Computed values

formula & symmetry & system & measured & theory & remark & result \\
\hline
PbTe & #194 & -1.5% isotropic strain within the (0001) plane & - & CHGNet 0.3.0 (machine-learned potential) & - & strain energy 1.879 meV per atom; avg. in-plane stress (+ = tension) -0.545 GPa \\
Ca2TiSnO6 & #225 & - & - & DFT (PBE) & doubtful & hole conductivity effective mass (directional harmonic mean) 1.103 m_0 \\
rock-salt CaSe & #225 & - & formation enthalpy = -88 kcal/mol (298 K) & PET-MAD-S 1.6 (machine-learned potential) & - & ΔH_f -2.33 eV atom⁻¹ \\
TaN & I41md & -1% biaxial strain in the (001) plane & - & GLLB-SC & - & calculated direct band gap 1.399 eV \\
MgZnO2 & #5 & +0.75% uniaxial deformation along [010] & - & DFT (PBEsol) & - & cell parameter a 4.559 Å; b lattice parameter 13.71 Å; lattice constant c 4.559 Å; ρ 4.255 g/cc; mean NN distance 1.970 Å; distance from magnesium to the closest atom in its first coordination shell 1.965 Å \\
Bi3SbSe6 & R-3m & - & - & PBE+D3(BJ) & - & compression modulus 39 GPa \\
Co2PtNi & #65 & -0.75% uniaxial deformation along [001] & - & DFT (PBEsol) & - & density of states within about 0.2 eV of the Fermi energy 1.093 states/eV per atom; average Fermi velocity 3.237 10⁵ m/s; spin polarisation near the Fermi level -66.61 %; largest single-site spin moment (m_max) 1.686 μB; strain energy 0.794 meV per atom; uniaxial normal stress (compression negative) -2.989 GPa \\
Mo2SeTe3 & P3m1 & - & - & DFT (r2SCAN) & - & calculated direct band gap 0.875 eV \\
Pb2ZrSnO6 & #87 & pressure: 16 GPa & - & DFT (r2SCAN) & - & calculated VBM–CBM gap 2.66 eV \\
InGa2PAs2 & #156 & -2.4% uniaxial deformation along [1-100] & - & CHGNet 0.3.0 (machine-learned potential) & - & strain energy 1.587 meV per atom; uniaxial normal stress (compression negative) -0.843 GPa \\
TiWN2 & #156 & - & - & DFT (r2SCAN) & - & ΔH_f -1.08 eV atom⁻¹ \\
In2PSb & #156 & +1.5% uniaxial deformation along [0001] & - & DFT (PBE) & - & volume per atom 31.6 Å³/atom \\
Mg3Cd3Sb4 & P-42m & - & - & DFT (PBEsol) & - & volume per atom 29.1 Å³/atom \\
HfTi2MoSi4 & #47 & - & - & PET-OMAD-S (machine-learned potential) & without LO-TO splitting & highest optical phonon frequency at Γ 388 cm^-1 \\
Cs2Tl2Br3Cl3 & #42 & - & - & DFT (r2SCAN) & - & longest Cl bond length in the first coordination shell 2.978 Å \\
Ba2OS & #166 & -1% isotropic strain within the (0001) plane & - & DFT (PBEsol) & - & static k value 34.5 \\